{"formula": "reaction HI* → H* + I* on Ir(111) precovered with 1.9 (Cp) per nm²", "case": "supercell area of 1.61 nm²", "xc": "rev-vdW-DF2", "remark": "the layer has a lower arrangement that the search missed; counts from the reactant's rearranged layer; the top may be too high, as its layer is in a higher form than the reactant's; the saddle is mainly another motion than the bond's breaking", "stretched I-H bond length in the TS geometry (bond breaking) [angstrom]": 1.69, "modulus of the imaginary harmonic frequency of the transition structure on a rigid slab [1/cm]": 224, "net Bader charge of the adsorbate at the transition state [e]": 0.15, "zero-point energy correction to the forward activation energy [eV]": -0.02}